Computed values

Q: What does HSE06 hybrid DFT give for V_Si–Oᵢ in diamond cubic elemental silicon (charge +1, spin 1/2, about C2v symmetry, nucleus: Si with 4 Si at 2.33 to 2.38 Å, 2.33 Å from the atom with the most spin, mean of 2 alike) (remark: the isotropic part lacks core polarization)?
A: The A_iso(²⁹Si) is 7.66 MHz and the anisotropic ²⁹Si hyperfine constant b (A∥ = a + 2b) is 0.84 MHz.